Simulation summary

Calculations on a surface Ta atom (bonded to 4 N, and to O of the adsorbate; level with the adsorbate-free surface's top heavy atom) beside reacted O3 (split into 3 × O (on Ta)) on bare cubic TaN(100), distorted (coverage 0.65 per nm²) with PBEsol ΔSCF on r²SCAN+rVV10 geometries (remark: its lab check passed, but had no case like this; the thin slab distorts; the surface is metastable, as it has a lower form; the slab is probably too thin, so it may be 0.4 eV off; other products may be lower) yield a Ta 4f7/2 binding energy shift relative to the substrate peak of 0.21 eV.